According to LDA, the (110) surface of Fe2AlSi [P4/mmm] (11.8 Å film) (remark: doubtful: it includes the strain energy of another functional's geometry) has a γ_surf of 2.9 J m-2. According to HSEsol+SOC, CsF₆Pt [R3̄m] has a N(E) within ~0.2 eV of EF of 0.692 states/eV per atom. According to r2SCAN+D3(BJ)-ATM+SOC, substitutional Bi on the Pd site (Bi_Pd) in In₇Pd₃ [Im3̄m] (substitution level 1/12) (remark: doubtful: it includes the strain energy of another functional's geometry) has a substitution energy of 2.9 eV. According to r²SCAN, ordered Tl₂S₀.₅Se₀.₅ [C2/m] has a N(E) within ~0.2 eV of EF of 0.041 states/eV per atom. At the MACE-MPA-0 (machine-learned potential) level, B₆Sc₂Ti [P6/mmm] shows an enthalpy of formation of -0.9 eV atom⁻¹. According to PET-OMat-S (machine-learned potential), neutral interstitial Fe (Feᵢ) in FeTi₃ [Cmcm] (Fe-rich environment, 24 atoms per supercell) has a formation energy of 1.3 eV. According to WC, an ordered InAs₀.₂Sb₀.₈(100) slab [I4̄] (20.3-Å-thick slab) has a computed lowest direct band-gap energy E_dir of 0.489 eV. At the r²SCAN level, FePt2Au [R-3m] shows a N(E) within ~0.2 eV of EF of 0.590 states/eV per atom, a mean Fermi velocity ⟨vF⟩ of 6.216 10⁵ m/s, a spin polarization near the Fermi level of -39.45 % and a maximum local spin moment of 3.294 μB.